Task: estimate the DFT (r2SCAN) result for the (001) surface plane of SnSiO₃ (P2/c) (terminated by half a plane of O over O, O and Sn₂O).
Answer: specific surface energy 0.89 J m-2

Task: estimate the r2SCAN+rVV10 result for the (001) surface plane of LiLaBi₂ (P4/nmm) (terminated by 2 Bi over La).
Answer: WF 5.13 eV

Task: estimate the hybrid DFT (HSE06) result for B on C's site next to interstitial C in 4H-SiC (P63mc) (remark: B_C–C_i(+1) has rearranged away from the named sites).
Answer: total spin moment for q = +1 0 μB

Q: What does DFT (r2SCAN) give for the P_Si-V_O complex in zircon (ZrSiO₄)?
A: The binding energy of the complex (P_Si⁺ + V_O²⁺ → (P_Si-V_O)³⁺, positive means attraction) is -0.85 eV, the binding energy of the complex (P_Si⁺ + V_O⁰ → (P_Si-V_O)⁺, positive means attraction) is 1.07 eV, the binding energy of the complex (P_Si⁺ + V_O⁻ → (P_Si-V_O)⁰, positive means attraction) is 1.57 eV, the binding energy of the complex (P_Si⁻ + V_O⁰ → (P_Si-V_O)⁻, positive means attraction) is 1.31 eV and the binding energy of the complex (P_Si⁻ + V_O²⁻ → (P_Si-V_O)³⁻, positive means attraction) is 1.90 eV.

Q: What does r2SCAN with HSE06 band edges give for F on O's site in Ba3CdTa2O9 (P-3m1) (site 6i at 0.18 0.82 0.69, in the growth that favours it most) (remark: further charges may be stable)?
A: The formation energy in the +1 charge state with the Fermi level at the valence band maximum is -2.57 eV.

Task: estimate the r2SCAN+rVV10 with HSE06 band edges result for the point defect Li_Mg in ordered Mg₀.₂₅Cd₀.₇₅S (P4̄3m).
Answer: number of unpaired electrons in the +1 charge state 0.00, number of unpaired electrons in the 0 charge state 1 and number of unpaired electrons in the -1 charge state 0.00

Task: estimate the DFT (r2SCAN) result for the (101) surface plane of HoCo₂Si₂ (I4/mmm) (terminated by Co over Si).
Answer: WF 4.85 eV

Task: estimate the r2SCAN with HSE06 band edges result for K vacancy in KH4F5 (I41/a) (in the growth that favours it most) (remark: further charges may be stable).
Answer: formation energy in the 0 charge state with the Fermi level at the valence band maximum 0.93 eV and formation energy in the -1 charge state with the Fermi level at the valence band maximum 4.87 eV

Q: What does r2SCAN with HSE06 band edges give for the point defect V_Se in Cs₃B₆H₁₂Se₄Br (P6₃mc) (Wyckoff site 2b, x = 1/3, y = 2/3, z = 0.28, in equilibrium with the competing phases the host would decompose into) (remark: further charges may be stable)?
A: The defect formation energy E^f for a mid-gap Fermi level is 1.68 eV.

Q: What does DFT (r2SCAN) give for the (010) surface plane of Zr₄C₃O (Cmmm) (terminated by Zr₂C₂ over Zr₂CO)?
A: The WF is 3.24 eV.

Q: What does r2SCAN with HSE06 band edges give for the point defect Mg_Al in Al₂GeO₄F₂ (Pnma) (remark: further charges may be stable)?
A: The (0/-) level relative to the valence band maximum is 1.93 eV and the (0/-) level's depth below the conduction band minimum is 4.54 eV.

Q: What does hybrid DFT (HSE06) give for the point defect Al_Ge in Ag₂GeTeS₂ (Imm2)?
A: The (0/-) level relative to the valence band maximum is 0.03 eV and the (0/-) level's depth below the conduction band minimum is 0.95 eV.